First-principles data

* CdMgSe4Zn2 (space group I-42m), point defect Li_{Mg}: r²SCAN+rVV10 with HSE06 band edges (remark: further charges may be stable) (0/-1) CTL above the VBM 0.40 eV, (0/-1) CTL below the CBM 2.03 eV
* BiMgSbSr2 (space group Cmc21), point defect La_{Sr}, site 4a at 0 0.03 0: r²SCAN+rVV10 with HSE06 band edges (+1/0) CTL above the VBM 1.16 eV, (+1/0) CTL below the CBM 0.02 eV